At the r²SCAN+rVV10 level, Tl3Bi2MnSe6 (C2/m) shows an electrons per atom (filled shells, Mn 3d) of 5.3, a band centre from the Fermi level (filled shells, Mn 3d) of -3.14 eV, an electrons per atom (filled shells, Se 4p) of 4.6 and a band centre from the Fermi level (filled shells, Se 4p) of -2.52 eV.
According to r²SCAN+rVV10, orthorhombic Cu2Mo(NH3)4(CN)8 (Fdd2, No. 43) has an electrons per atom (filled shells, N 2p) of 3.9, a band centre from the valence band top (filled shells, N 2p) of -4.98 eV, an electrons per atom (filled shells, H 1s) of 0.4 and a band centre from the valence band top (filled shells, H 1s) of -7.64 eV.
According to r²SCAN+U, trigonal Ba3Fe2WO9 (P-3m1, No. 164) has an electrons per atom (filled shells, O 2p) of 5.2 and a band centre from the valence band top (filled shells, O 2p) of -2.03 eV.
According to r²SCAN, YPdP (P63/mmc) has an electrons per atom (filled shells, Y 4d) of 2.0, a band centre from the Fermi level (filled shells, Y 4d) of -3.22 eV, an electrons per atom (filled shells, Pd 4d) of 9.3, a band centre from the Fermi level (filled shells, Pd 4d) of -3.97 eV, an electrons per atom (filled shells, P 3p) of 3.9 and a band centre from the Fermi level (filled shells, P 3p) of -3.78 eV.
At the r²SCAN+rVV10 level, rhombohedral Na3Bi3PaSe8 (R-3m, No. 166) shows an electrons per atom (filled shells, Se 4p) of 4.7 and a band centre from the valence band top (filled shells, Se 4p) of -3.19 eV.
At the r²SCAN level, tetragonal NaAcCd2O4 (I4/mmm, No. 139) shows an electrons per atom (filled shells, O 2p) of 5.0 and a band centre from the valence band top (filled shells, O 2p) of -1.80 eV.
According to r²SCAN, monoclinic Au5Zn (C2/m, No. 12) has an electrons per atom (filled shells, Au 5d) of 9.8, a band centre from the Fermi level (filled shells, Au 5d) of -4.54 eV, an electrons per atom (filled shells, Zn 3d) of 10 and a band centre from the Fermi level (filled shells, Zn 3d) of -7.76 eV.
At the r²SCAN level, Y3Si5ON9 (Pbcm) shows an electrons per atom (filled shells, Y 4d) of 1.3, a band centre from the valence band top (filled shells, Y 4d) of -2.97 eV, an electrons per atom (filled shells, Si 3p) of 1.1, a band centre from the valence band top (filled shells, Si 3p) of -5.01 eV, an electrons per atom (filled shells, O 2p) of 5.0 and a band centre from the valence band top (filled shells, O 2p) of -4.35 eV.
At the r²SCAN+rVV10 level, monoclinic KVPS5 (C2/m, No. 12) shows an electrons per atom (filled shells, K 3p) of 6.0, a band centre from the valence band top (filled shells, K 3p) of -13.54 eV, an electrons per atom (filled shells, V 3d) of 3.7, a band centre from the valence band top (filled shells, V 3d) of -2.70 eV, an electrons per atom (filled shells, P 3p) of 2.8 and an electrons per atom (filled shells, S 3p) of 4.6.
At the r²SCAN+U level, tetragonal Sr2Pb2HoCu3O8 (P4/mmm, No. 123) shows an electrons per atom (filled shells, Pb 6s) of 1.8, a band centre from the valence band top (filled shells, Pb 6s) of -6.65 eV, an electrons per atom (filled shells, Pb 6p) of 1.2, a band centre from the valence band top (filled shells, Pb 6p) of -3.29 eV, an electrons per atom (filled shells, Ho 5d) of 1.2 and a band centre from the valence band top (filled shells, Ho 5d) of -3.83 eV.
At the r²SCAN level, tetragonal Sc2Ti2Sn2N (I4/mmm, No. 139) shows an electrons per atom (filled shells, Sc 3d) of 1.8, a band centre from the Fermi level (filled shells, Sc 3d) of -2.12 eV, an electrons per atom (filled shells, Ti 3d) of 2.8, a band centre from the Fermi level (filled shells, Ti 3d) of -2.17 eV, an electrons per atom (filled shells, Sn 5s) of 1.4 and a band centre from the Fermi level (filled shells, Sn 5s) of -8.04 eV.
At the r²SCAN level, tetragonal SrPdAgSb2 (P4/nmm, No. 129) shows an electrons per atom (filled shells, Pd 4d) of 9.4, a band centre from the Fermi level (filled shells, Pd 4d) of -3.55 eV, an electrons per atom (filled shells, Ag 4d) of 9.9, a band centre from the Fermi level (filled shells, Ag 4d) of -4.90 eV, an electrons per atom (filled shells, Sb 5s) of 1.7 and a band centre from the Fermi level (filled shells, Sb 5s) of -9.52 eV.
At the r²SCAN+rVV10 level, cubic Sr6Si2NF (Fm-3m, No. 225) shows an electrons per atom (filled shells, Si 3p) of 4.3, a band centre from the valence band top (filled shells, Si 3p) of -1.24 eV, an electrons per atom (filled shells, N 2p) of 4.9, a band centre from the valence band top (filled shells, N 2p) of -2.60 eV, an electrons per atom (filled shells, F 2p) of 5.7 and a band centre from the valence band top (filled shells, F 2p) of -8.53 eV.
According to r²SCAN, Ti3Mo2Ga (Cmmm) has an electrons per atom (filled shells, Ti 3d) of 2.8, a band centre from the Fermi level (filled shells, Ti 3d) of -1.56 eV, an electrons per atom (filled shells, Mo 4d) of 5.5, a band centre from the Fermi level (filled shells, Mo 4d) of -1.78 eV, an electrons per atom (filled shells, Ga 4s) of 1.2 and a band centre from the Fermi level (filled shells, Ga 4s) of -6.81 eV.
At the r²SCAN level, Sr3Ag3Al2 (Pnma) shows an electrons per atom (filled shells, Ag 4d) of 9.8, a band centre from the Fermi level (filled shells, Ag 4d) of -5.25 eV, an electrons per atom (filled shells, Al 3p) of 3.0 and a band centre from the Fermi level (filled shells, Al 3p) of -1.87 eV.
At the r²SCAN+rVV10 level, rhombohedral Na4Y3BiTe8 (R-3m, No. 166) shows an electrons per atom (filled shells, Te 5p) of 4.8 and a band centre from the valence band top (filled shells, Te 5p) of -1.64 eV.
At the r²SCAN level, orthorhombic EuCrH5 (Pnma, No. 62) shows an electrons per atom (filled shells, H 1s) of 1.1 and a band centre from the Fermi level (filled shells, H 1s) of -4.98 eV.
According to r²SCAN, tetragonal CoRh5Ir2 (I4/mmm, No. 139) has an electrons per atom (filled shells, Co 3d) of 7.6, a band centre from the Fermi level (filled shells, Co 3d) of -2.78 eV, an electrons per atom (filled shells, Rh 4d) of 8.2, a band centre from the Fermi level (filled shells, Rh 4d) of -3.13 eV, an electrons per atom (filled shells, Ir 5d) of 7.8 and a band centre from the Fermi level (filled shells, Ir 5d) of -3.80 eV.
According to r²SCAN, AgZn4Ga5 (C2/m) has an electrons per atom (filled shells, Ag 4d) of 9.8, a band centre from the Fermi level (filled shells, Ag 4d) of -5.65 eV, an electrons per atom (filled shells, Zn 3d) of 10, a band centre from the Fermi level (filled shells, Zn 3d) of -7.84 eV, an electrons per atom (filled shells, Ga 4s) of 1.3 and a band centre from the Fermi level (filled shells, Ga 4s) of -5.95 eV.
According to r²SCAN+rVV10, monoclinic C10H8MnO6 (C2/c, No. 15) has an electrons per atom (filled shells, O 2p) of 4.5 and a band centre from the valence band top (filled shells, O 2p) of -4.84 eV.
According to r²SCAN, hexagonal Y3Mg7Ru (P6_3/mmc, No. 194) has an electrons per atom (filled shells, Y 4d) of 2.3, a band centre from the Fermi level (filled shells, Y 4d) of -1.58 eV, an electrons per atom (filled shells, Ru 4d) of 7.5 and a band centre from the Fermi level (filled shells, Ru 4d) of -2.10 eV.
At the r²SCAN level, tetragonal GdYS2F2 (P4mm, No. 99) shows an electrons per atom (filled shells, Gd 5d) of 1.5, a band centre from the valence band top (filled shells, Gd 5d) of -3.90 eV, an electrons per atom (filled shells, Gd 4f) of 7.1, a band centre from the valence band top (filled shells, Gd 4f) of -4.22 eV, an electrons per atom (filled shells, Y 4d) of 1.5 and a band centre from the valence band top (filled shells, Y 4d) of -3.81 eV.
According to r²SCAN+rVV10, rhombohedral MnPdTe2 (R3m, No. 160) has an electrons per atom (filled shells, Te 5p) of 4.4 and a band centre from the Fermi level (filled shells, Te 5p) of -3.05 eV.
According to r²SCAN+rVV10, monoclinic C8H6N2O3 (P2_1/c, No. 14) has an electrons per atom (filled shells, N 2p) of 3.3 and a band centre from the valence band top (filled shells, N 2p) of -5.60 eV.
At the r²SCAN+U level, ZnNiGeO4 (P4122) shows an electrons per atom (filled shells, Ge 4p) of 0.9, a band centre from the valence band top (filled shells, Ge 4p) of -5.31 eV, an electrons per atom (filled shells, O 2p) of 5.2 and a band centre from the valence band top (filled shells, O 2p) of -3.42 eV.
At the r²SCAN+rVV10 level, monoclinic Rb3Bi2ScS6 (C2/m, No. 12) shows an electrons per atom (filled shells, S 3p) of 4.9 and a band centre from the valence band top (filled shells, S 3p) of -1.87 eV.
At the r²SCAN+rVV10 level, orthorhombic RbMgCd3Sb3 (Pmm2, No. 25) shows an electrons per atom (filled shells, Sb 5p) of 4.6 and a band centre from the valence band top (filled shells, Sb 5p) of -2.24 eV.
At the r²SCAN level, monoclinic Fe2Ni6Pt (C2/m, No. 12) shows an electrons per atom (filled shells, Fe 3d) of 6.6, a band centre from the Fermi level (filled shells, Fe 3d) of -3.53 eV, an electrons per atom (filled shells, Ni 3d) of 8.8, a band centre from the Fermi level (filled shells, Ni 3d) of -2.28 eV, an electrons per atom (filled shells, Pt 5d) of 9.1 and a band centre from the Fermi level (filled shells, Pt 5d) of -4.19 eV.
According to r²SCAN, rhombohedral Al2S3 (R-3c, No. 167) has an electrons per atom (filled shells, Al 3p) of 1.7, an electrons per atom (filled shells, S 3p) of 4.7 and a band centre from the valence band top (filled shells, S 3p) of -2.60 eV.
At the r²SCAN level, rhombohedral ordered Sr0.25Ca0.75Pd2 (R3m, No. 160) shows an electrons per atom (filled shells, Pd 4d) of 9.5 and a band centre from the Fermi level (filled shells, Pd 4d) of -2.77 eV.
At the r²SCAN level, tetragonal YGa2Sb (P4/mmm, No. 123) shows an electrons per atom (filled shells, Sb 5s) of 1.5, a band centre from the Fermi level (filled shells, Sb 5s) of -9.57 eV, an electrons per atom (filled shells, Sb 5p) of 3.2 and a band centre from the Fermi level (filled shells, Sb 5p) of -3.46 eV.
According to r²SCAN+U, Fr2NaPuI6 (Fm-3m) has an electrons per atom (filled shells, Pu 6d) of 2.1, an electrons per atom (filled shells, Pu 5f) of 5.3, a band centre from the valence band top (filled shells, Pu 5f) of -0.70 eV, an electrons per atom (filled shells, I 5p) of 5.5 and a band centre from the valence band top (filled shells, I 5p) of -1.30 eV.